second intermediate state on the reaction path for In–P bond rupture by HCl in water-solvated InCl2(H2O)-PH2 (cluster model for InP), 3 further explicit waters, etchant at 1 mol/L, its parts already together, a path on which the metal first binds the new group; at this point: with the bond whole and a new group other than water on the metal | B3LYP-D4/C-PCM | In-P distance (bond to the leaving group): 2.730 Å
InGaZnO4 in the amorphous state, O atom (bonded to 2 Ga and 1 Zn; 3.35 Å from the defect) at an O vacancy holding one H (charge -1; as H on metal; the missing O was bonded to 1 In, 1 Ga and 2 Zn; nearest metals Ga at 2.0 Å, In at 2.1 Å, Zn at 2.3 Å, Zn at 2.4 Å and In at 3.6 Å) | r²SCAN (remark: such values missed their lab check; a learned potential made the glass; it may ionize in a larger cell; metals trap two of the electrons, and in HSE06 such forms are almost never as stable as charge +1) | quadrupole coupling C_Q of ¹⁷O: 4.56 MHz | field-gradient asymmetry η: 0.53
a-InGaZnO (In:Ga:Zn = 1:1:2), Zn atom (bonded to 3 O and 1 H; to 4 O without the defect; 1.77 Å from the defect) at an O vacancy holding one H (charge +1; as H on metal; the missing O was bonded to 1 Ga and 2 Zn; nearest metals Ga at 1.8 Å, Zn at 2.0 Å, Zn at 2.5 Å, Zn at 3.5 Å and Zn at 3.7 Å) | HSE06 on r2SCAN geometries (remark: such values missed their lab check; a learned potential made the glass) | quadrupole coupling C_Q of ⁶⁷Zn: -25.6 MHz
Si2CN4 in Aea2, S on N's site, on the 8b site with 1 C neighbours at a mean 1.21 Å | r²SCAN | Bader charge of the S atom (defect charge +1): 0.18 e | Bader charge of the S atom (defect charge 0): -0.53 e | Bader charge of the S atom (defect charge -1): -1.33 e
gas-phase ligand exchange between ReCl5 and AlH3 to form ReHCl4 and AlH2Cl | ωB97M-V//ωB97X-D3(BJ) (remark: not checked against measurements; strong spin-orbit coupling is left out) | reaction enthalpy at 298 K: -108.5 kJ/mol | Gibbs energy of reaction at 100 °C and 1 bar: -120.5 kJ/mol | Gibbs energy of reaction at 200 °C and 1 bar: -123.6 kJ/mol | Gibbs energy of reaction at 300 °C and 1 bar: -126.6 kJ/mol | Gibbs energy of reaction at 400 °C and 1 bar: -129.5 kJ/mol
a-InGaZnO (In:Ga:Zn = 1:1:4), O atom (neighbours Zn at 1.95 Å (which has 4 O), In at 2.11 Å (5 O), In at 2.18 Å (5 O), Zn at 2.21 Å (5 O); 2.82 Å from the defect) at an O vacancy (charge +2; the missing O was bonded to 1 In and 3 Zn; nearest metals Zn at 2.4 Å, Zn at 2.4 Å, Zn at 2.4 Å, In at 2.6 Å and Zn at 3.1 Å) | r²SCAN (remark: not checked against measurements; a learned potential made the glass; includes a lasting rearrangement of the glass; without the cell's charged background, about 0.2 eV higher per unit of positive charge; with the core hole its sign may differ) | initial-state O 1s binding-energy shift (relative to its element's mean in the defect-free film): 0.61 eV | initial-state O 1s binding-energy shift (relative to the same atom without the defect): 0.52 eV
AlMe2Cl adsorbed on hydroxylated monoclinic HfO2(-111), with 2.3 terminal OH, 2.3 bridging OH and 2.3 H2O per nm², adsorbed without dissociation, 0.76/nm² | RPBE-D3//r2SCAN+rVV10 (remark: not checked against measurements; counts from the monomer, though the vapour can be largely dimers; a bond of the surface opens) | adsorption energy (negative if bound): -1.79 eV
diffusion of the Ni self-interstitial along the Σ3 (111)[1-10] symmetric tilt grain boundary in fluorite NiSi2 | RPBE (remark: not checked against measurements) | migration barrier (along [1-10]): 0.60 eV | migration barrier (along [11-2]): 0.60 eV
gas-phase reaction TiCpEt3 → TiCpHEt2 + C2H4 | PBE0-D3(BJ) | magnitude of the transition state's imaginary frequency: 84 cm-1 | C-H distance in the transition state (breaking bond): 2.490 Å | Ti-C distance in the transition state (breaking bond): 3.280 Å | Ti-H distance in the transition state (forming bond): 1.722 Å
CuCl2 surface with (001) orientation, top Cu atom (originally bonded to 4 Cl) carrying 1 N2H4, surface unit cell of 1.67 nm² | r2SCAN+rVV10 (remark: a lower magnetic state may exist; a state may be metastable) | Bader charge of the Cu atom: 0.98 e | total Bader charge of the ligands: 0.31 e | outward displacement of the Cu atom: 1.43 Å | length of the Cu atom's shortest bond to the surface: 2.29 Å | number of the Cu atom's remaining bonds to the surface: 4
C dangling bond (three Si back bonds) near the interface of SiO2 with the polar faces of 4H-SiC, 0.8 Å into the 4H-SiC from interface 2, the C face, (000-1), of 4H-SiC against SiO2, total charge 0, reaction: C-F + H2O → C-OH + HF | RPBE (remark: one path at one site in one model; an end point may not be fully relaxed; the reactants have a lower arrangement; not checked against measurements) | forward barrier: 4.10 eV | reaction energy (final less initial state): -0.06 eV
amorphous La2Si2O7, reaction Si-O + H2O → Si-OH + H-O of one molecule with one Si-O bond, at one 1.6 Å bond picked as typical, with the attacked Si bonded to 4 O, and the leaving O to 1 Si and 2 La at angles of 124° and 134° to the bond | r2SCAN+rVV10 (remark: this method missed its lab check on reaction energies; a learned potential made the glass; other bonds change too; the search is unsure in glasses with a metal) | free energy of reaction (each gas at 1 bar, 25 °C): 0.78 eV | free energy of reaction (each gas at 1 bar, 400 °C): 1.44 eV | free energy of reaction (each gas at 1 bar, 900 °C): 2.30 eV